Calculated properties

compound; system; method; remark; result
tBuOH adsorbed on bare Ir(111); coverage 0.98 per nm², intact; r2SCAN+rVV10; -; "net Bader charge of the adsorbate 0.09 e; Δφ upon adsorption -1.29 eV"
CCHCHCHCHC adsorbed on the Ru (10-11) facet; -; rev-vdW-DF2; -; "net Bader charge of the adsorbate -1.34 e; adsorption-induced work function change at a coverage of one adsorbate per 0.93 nm² -0.75 eV; largest harmonic frequency of the adsorbed species 3071 cm⁻¹"
(benzene)(1,3-cyclohexadiene)ruthenium adsorbed on α-cristobalite SiO2(101) with 4.9 single silanols per nm²; not dissociated, surface concentration 0.61E14 cm-2; r2SCAN+rVV10; -; "net Bader charge of the adsorbate 0.07 e; change in vacuum level on adsorption -0.48 eV"
SiCl2N(CH3)2 adsorbed on the Si-terminated NbSi2(10-12) surface; -; rev-vdW-DF2; -; "net Bader charge of the adsorbate -0.58 e; adsorption-induced work function change at a coverage of one adsorbate per 1.53 nm² -0.24 eV; largest harmonic frequency of the adsorbed species 3055 cm⁻¹"
MeNH2 adsorbed on Si0.5Ge0.5(100)-(2×1), with one H on each dimer atom; not dissociated, surface concentration 0.82E14 cm-2; r2SCAN+rVV10; one random arrangement of the alloy; "net Bader charge of the adsorbate 0.00 e; change in vacuum level on adsorption -0.24 eV"
RuF2 adsorbed on the Al-terminated RuAl(100) surface; -; rev-vdW-DF2; -; "net Bader charge of the adsorbate -2.42 e; adsorption-induced work function change at a coverage of one adsorbate per 1.07 nm² 0.54 eV; largest harmonic frequency of the adsorbed species 447 cm⁻¹"
AlMe3 adsorbed on fluorinated β-Ga2O3(010), with 2.9 terminal F and 8.7 bridging F per nm²; not dissociated, surface concentration 0.73E14 cm-2; r2SCAN+rVV10; "partly dissociated, with a bond stretched by over 18%; the surface is metastable, as it has a lower form; at best metastable, as a reacted form is lower in r2SCAN+rVV10"; "net Bader charge of the adsorbate 0.47 e; change in vacuum level on adsorption -0.84 eV"
atomic F adsorbed on bare monoclinic HfO2(001); at an adsorbate coverage of 0.95 per square nanometre; r2SCAN+rVV10; "the surface is metastable, as it has a lower form; a bond of the surface opens"; "net Bader charge of the adsorbate -0.77 e; change in vacuum level on adsorption 0.28 eV; absolute value of the Hirshfeld magnetic moment on the adsorbate 0.00 μ_B"
AlCl4 adsorbate on the Al/Ni-terminated NiAl(110) facet; -; rev-vdW-DF2; -; "net Bader charge of the adsorbate -0.88 e; adsorption-induced work function change at a coverage of one adsorbate per 0.94 nm² 0.86 eV; largest harmonic frequency of the adsorbed species 557 cm⁻¹"
CO on CO-precovered Rh(111) (precoverage 9.9 nm⁻²); simulation cell of 1.01 nm² in the surface plane; rev-vdW-DF2; -; "net Bader charge of the adsorbate -0.01 e; work function shift upon adsorption -0.01 eV; largest harmonic frequency of the adsorbed species 2041 cm⁻¹"
MoO(OH)Cl2 adsorbed on the Mo (111) facet; -; rev-vdW-DF2; some starts fell apart, so it may be short-lived; "net Bader charge of the adsorbate -1.94 e; adsorption-induced work function change at a coverage of one adsorbate per 1.2 nm² 0.00 eV; largest harmonic frequency of the adsorbed species 3603 cm⁻¹"
Ti(OiPr)4 adsorbed on 4H-SiC(0001), with one H on each top Si atom; not dissociated, surface concentration 0.64E14 cm-2; r2SCAN+rVV10; -; "net Bader charge of the adsorbate -0.03 e; change in vacuum level on adsorption -0.42 eV"
CCH2CH2CH(O)CHC adsorbed on W(110); -; rev-vdW-DF2; -; "net Bader charge of the adsorbate -2.61 e; adsorption-induced work function change at a coverage of one adsorbate per 1.14 nm² -0.77 eV; largest harmonic frequency of the adsorbed species 2994 cm⁻¹"
Mo((CH3)3CN)2(CH3NCH2)(N(CH3)2) adsorbed on Si-terminated Mo3Si(110); -; rev-vdW-DF2; -; "net Bader charge of the adsorbate -1.57 e; adsorption-induced work function change at a coverage of one adsorbate per 2.03 nm² -0.67 eV; largest harmonic frequency of the adsorbed species 3087 cm⁻¹"
AlH2(N(CH3)3)* on Co(0001); -; rev-vdW-DF2; -; "net Bader charge of the adsorbate 0.93 e; adsorption-induced work function change at a coverage of one adsorbate per 0.85 nm² -2.64 eV; largest harmonic frequency of the adsorbed species 3041 cm⁻¹"
adsorbed Mo(CO) on β-phase Mo2N(001) with a mixed Mo–N termination; -; rev-vdW-DF2; -; "net Bader charge of the adsorbate -0.30 e; adsorption-induced work function change at a coverage of one adsorbate per 1.08 nm² 0.14 eV; largest harmonic frequency of the adsorbed species 1486 cm⁻¹"
SiC adsorbed on the Si-terminated NiSi2(111) surface; -; rev-vdW-DF2; -; "net Bader charge of the adsorbate -0.96 e; adsorption-induced work function change at a coverage of one adsorbate per 1.15 nm² 0.04 eV; largest harmonic frequency of the adsorbed species 1035 cm⁻¹"
Si2H6 adsorbed on hydroxylated wurtzite ZnO(10-10), with 3.0 terminal OH, 3.0 bridging OH and 3.0 H2O per nm²; coverage 0.75 per nm², intact; r2SCAN+rVV10; some Bader basins are ill defined; net Bader charge of the adsorbate 0.02 e
OH/Si(100)-(2×1)-H (one H bonded to each dimer atom); not dissociated, surface concentration 0.85E14 cm-2; r2SCAN+rVV10; "a bond of the surface opens; some Bader basins are ill defined"; net Bader charge of the adsorbate -0.84 e
SiH3(NMe2) adsorbed on bare monoclinic ZrO2(-111); not dissociated, surface concentration 0.75E14 cm-2; r2SCAN+rVV10; -; "net Bader charge of the adsorbate 0.20 e; change in vacuum level on adsorption -0.13 eV"
Cp adsorbed on Al-terminated Al3Ti(110); -; rev-vdW-DF2; -; "net Bader charge of the adsorbate -0.75 e; adsorption-induced work function change at a coverage of one adsorbate per 1.4 nm² -0.07 eV; largest harmonic frequency of the adsorbed species 3136 cm⁻¹"
AlH2 adsorbate on the Al/Rh-terminated RhAl(110) facet; -; rev-vdW-DF2; -; "net Bader charge of the adsorbate 0.86 e; adsorption-induced work function change at a coverage of one adsorbate per 1.01 nm² -0.05 eV; largest harmonic frequency of the adsorbed species 1883 cm⁻¹"
C2 adsorbed on Ni-terminated δ-Ni2Si(100) (axes b < a < c); -; rev-vdW-DF2; -; "net Bader charge of the adsorbate -1.21 e; adsorption-induced work function change at a coverage of one adsorbate per 1.05 nm² 0.20 eV; largest harmonic frequency of the adsorbed species 1368 cm⁻¹"
AlMe3 adsorbed on GaN(0001), with OH on three in four of the top Ga atoms and H2O on the rest; not dissociated, surface concentration 0.95E14 cm-2; r2SCAN+rVV10; "the slab has an unscreened polarization field; the surface is metastable, as it has a lower form; at best metastable, as a reacted form is lower in r2SCAN+rVV10"; "net Bader charge of the adsorbate 0.06 e; change in vacuum level on adsorption 0.66 eV"